DFT results

When Sr₃MgTc₂O₉ [No. 164] is calculated with HSE, the calculated smallest direct gap is 1.35 eV.

When HS₂IO₈ [No. 14] is calculated with HSE, the calculated smallest direct gap is 4.60 eV, the bandgap calculated with spin–orbit coupling (SOC) is 4.29 eV and the calculated lowest direct bandgap including spin-orbit interaction is 4.55 eV.